Calculated properties

Formula  Case  Theory  Remark  Result
gaseous Mo(EtCp)H2  name: (ethylcyclopentadienyl)dihydridomolybdenum  ωB97M-V//ωB97X-D3(BJ)  a ground state's spin is unsure  energy change on structural relaxation of the anion after vertical electron attachment -0.27 eV
Si–O bond scission by the F⁻ ion in water for the SiH<sub>3</sub>–OSiH<sub>3</sub> cluster model of hydrogen silsesquioxane (HSQ)  3 extra explicit H2O, [etchant] = 1 M, associative pathway  PBE0-D3(BJ)/SMD//B3LYP-D4  this method missed its lab check; rough, as its top isn't a saddle  maximum Gibbs energy rise from the reactants or any minimum to a later transition state at 25 °C 66.7 kJ mol⁻¹; log10 of the per-bond transition state theory rate in s⁻¹ at 25 °C in 1 M etchant 1.1
intermediate in the aqueous oxidation of the Ge-H bond of Ge(SiH3)2F-H (a cluster model of SiGe) by HO2⁻  3 further explicit waters, etchant at 1 mol/L, multistep oxidation; at this point: adduct  B3LYP-D4/C-PCM  -  Ge-H bond distance (bond to the leaving group) 1.541 Å; interatomic distance between Ge and O in the new bond 2.015 Å; ∠(new bond, bond to LG) 86 deg
hydroxylated (-111) surface of monoclinic HfO<sub>2</sub>, bearing 2.3 terminal and 2.3 bridging OH groups per square nanometre  reaction O-H* + HfCp(NMe2)3 → O-Hf(C5H5)(NMe2)2* + HNMe2 (first ligand exchange), 1.31 nm² slab cell  ωB97M-V//r²SCAN+rVV10  r2SCAN+rVV10 missed its lab check on barriers; a barrierless path may exist; a higher saddle may lie on the way; a lower path may exist; includes a rearrangement after desorption  overall energy barrier including desorption (largest rise from any state to a later one) 0.07 eV